Simulation summary

Ti<sub>3</sub>WNi<sub>2</sub> (#123) by GGA-PBEsol => average volume per atom 14.0 Å3/atom